Computed values

1. Zr3InB in Pm-3m, C substituting for B, 25% C: r2SCAN mean density of states in a window of roughly ±0.4 eV centred on E_F 0.511 states/eV per atom
2. dinickel germanide (Ni₂Ge) in No. 194, point defect Pb(Ge), 1 of 12 replaced: r2SCAN mean density of states in a window of roughly ±0.4 eV centred on E_F 0.555 states/eV per atom
3. Ba2IrPt3Ge4 in P-4m2, neutral Pt interstitial, 30-atom cell: r2SCAN mean density of states in a window of roughly ±0.4 eV centred on E_F 0.452 states/eV per atom
4. Y₄Rh₃Au in No. 123, point defect Y(Rh)⁰ (site 2 of 2), 32 atoms per supercell: optB88-vdW mean density of states in a window of roughly ±0.4 eV centred on E_F 0.655 states/eV per atom
5. PtNiCu₃ in No. 5: HSE06 mean density of states in a window of roughly ±0.4 eV centred on E_F 0.399 states/eV per atom
6. Y2Zn3Ge in Fmmm, neutral Ge vacancy, 36-atom cell: PBEsol mean density of states in a window of roughly ±0.4 eV centred on E_F 0.568 states/eV per atom
7. PtPd₂Ag₃ in No. 164, point defect Cu(Pd) (next to 6 Ag and 6 Pd), Cu doping level: 8.33%: SOGGA (remark: doubtful) mean density of states in a window of roughly ±0.4 eV centred on E_F 0.629 states/eV per atom
8. Y₃Rh₃In₂ in No. 193, point defect V(Y)⁰, 32 atoms per supercell: OFR2 mean density of states in a window of roughly ±0.4 eV centred on E_F 0.630 states/eV per atom